First-principles data

Calculations on the reaction SiH2OC(CH3)(CHC(CH3)(O))* → acac* + SiH2* on Rh(100) (acac: acetylacetonate) with harmonic transition-state theory on r2SCAN+rVV10//rev-vdW-DF2 (remark: the same calculation in rev-vdW-DF2 missed its lab check on barriers; the saddle is mainly another motion than the bond's breaking; a reactant or product has no intact minimum; further bonds break past the saddle) yield a log10 of the forward rate constant in s⁻¹ (200 °C) of 12.2, a log10 of the forward rate constant in s⁻¹ (300 °C) of 12.3 and a log10 of the forward rate constant in s⁻¹ (400 °C) of 12.3. Calculations on the reaction Ru(cymene)(tmm)* + O* → Ru(cyclo[C(C(CH3)2)CHCHC(CH3)CHCH])(tmm)* + OH* on Ru(0001) precovered with 5.0 O per nm² (1.59 nm² cell, cymene: p-cymene, tmm: trimethylenemethane) with harmonic transition-state theory on optB88-vdW//rev-vdW-DF2 (remark: the same calculation in rev-vdW-DF2 missed its lab check on clean surfaces' barriers; may be too fast, as any rise to the separated fragments isn't counted) yield a log10 of the forward rate constant in s⁻¹ (200 °C, per site at unit coverages) of 0.9, a log10 of the forward rate constant in s⁻¹ (300 °C, per site at unit coverages) of 3.3 and a log10 of the forward rate constant in s⁻¹ (400 °C, per site at unit coverages) of 5.0. With harmonic transition-state theory on rev-vdW-DF2, we obtain for the reaction AlH3(N(CH3)3)* → AlH3* + N(CH3)3* on Al/Ir-terminated IrAl(110) precovered with 2.9 PF3 per nm² (1.02 nm² of surface per periodic cell) (remark: this method missed its lab check on clean surfaces' barriers; a bond is so stretched that an adsorbate may be little more than its pieces; it may split as it lands; only an estimate, as no saddle converged; may be too fast, as any rise to the separated fragments isn't counted) a log10 of the forward rate constant in s⁻¹ (200 °C) of 3.4, a log10 of the forward rate constant in s⁻¹ (300 °C) of 5.1 and a log10 of the forward rate constant in s⁻¹ (400 °C) of 6.3. With harmonic transition-state theory on rev-vdW-DF2, we obtain for the MoO2(acac)2* → MoO(acac)2* + O* step on the (321) facet of Mo with a preadsorbed Al layer of 5.4 per nm² (1.67 nm² cell, acac: acetylacetonate) (remark: this method missed its lab check on clean surfaces' barriers; may be too fast, as any rise to the separated fragments isn't counted) a log10 of the forward rate constant in s⁻¹ (200 °C) of 3.1, a log10 of the forward rate constant in s⁻¹ (300 °C) of 5.1, a log10 of the forward rate constant in s⁻¹ (400 °C) of 6.5 and a log10 of the reaction probability per collision from the gas (300 °C) of 0.0. Calculations on the reaction RuCp2* → Ru(cyclo[CCHCHCHCH])(Cp)* + H* on Al-terminated RuAl(100) precovered with 2.5 (Cp) per nm² (1.61 nm² cell) with harmonic transition-state theory on rev-vdW-DF2 (remark: this method missed its lab check on clean surfaces' barriers; the saddle has no imaginary mode on a rigid slab; the barrier may be too low, as DFT didn't follow the whole path; DFT didn't follow the whole path; may be too fast, as any rise to the separated fragments isn't counted) yield a log10 of the forward rate constant in s⁻¹ (200 °C) of -3.4, a log10 of the forward rate constant in s⁻¹ (300 °C) of -0.9, a log10 of the forward rate constant in s⁻¹ (400 °C) of 0.9 and a log10 of the reaction probability per collision from the gas (300 °C, if the layer doesn't block it) of -11.9. Calculations on Si2H6(ads) → SiH3SiH2(ads) + H(ads) on TaSi2(10-12) (Si termination, Cl precoverage 9.2 nm⁻²) (1.53 nm² of surface per periodic cell) with harmonic transition-state theory on RPBE//rev-vdW-DF2 (remark: the surface itself rearranges; the layer rearranges into a lower form than its reference; it may split as it lands; the layer has a lower arrangement that the search missed; counts from the reactant's rearranged layer; the top may be too high, as its layer is in a higher form than the reactant's; may include a further rebuilding of the surface; the layer is metastable; no saddle was found on the path; the reactant is unbound in this method, so this means little) yield a log10 of the forward rate constant in s⁻¹ (200 °C) of -15.8, a log10 of the forward rate constant in s⁻¹ (300 °C) of -11.2 and a log10 of the forward rate constant in s⁻¹ (400 °C) of -8.0. Calculations on the reaction Cu(acac)2* → Cu(acac)* + acac* on Al-terminated θ-CuAl2(001) precovered with 3.8 CH3 per nm² (1.83 nm² cell, acac: acetylacetonate) with harmonic transition-state theory on optB88-vdW//rev-vdW-DF2 (remark: the same calculation in rev-vdW-DF2 missed its lab check on clean surfaces' barriers; the surface itself rearranges; an adsorbed state may be short-lived; it may split as it lands; the search may have missed a lower arrangement of the layer; may be too fast, as any rise to the separated fragments isn't counted) yield a log10 of the forward rate constant in s⁻¹ (200 °C) of 9.0 and a log10 of the forward rate constant in s⁻¹ (300 °C) of 9.7. With harmonic transition-state theory on rev-vdW-DF2, we obtain for SiH3(ads) → SiH2(ads) + H(ads) on the Pt(111) surface (remark: this method missed its lab check on barriers; the saddle is mainly another motion than the bond's breaking) a log10 of the forward rate constant in s⁻¹ (200 °C) of 12.0, a log10 of the forward rate constant in s⁻¹ (300 °C) of 12.0, a log10 of the forward rate constant in s⁻¹ (400 °C) of 12.0 and a log10 of the backward rate constant in s⁻¹ (300 °C, per site at unit coverages) of 3.2.